Simulation summary

According to r2SCAN meta-GGA, substitutional Er on the Ti site (Er_{Ti}) in cubic SrTiO₃ has a Bader charge on Er for defect charge state q = +1 of 2.13 e and a Bader charge on Er for defect charge state q = -1 of 2.11 e.